Compound & Space group & Case & Method & Remark & Result \\
\hline
HfSnSSe₃ & P3m1, #156 & Br at the S position, sublattice concentration 1/4 & DFT (LDA) & doubtful: it includes the strain energy of another functional's geometry & ΔE_sub -0.37 eV \\
HfZrH₄(010) & C2/m, #12 & film 7.0 angstroms in thickness & DFT-PBEsol & - & electronic density of states near the Fermi level (within about 0.2 eV) 0.364 states/eV per atom \\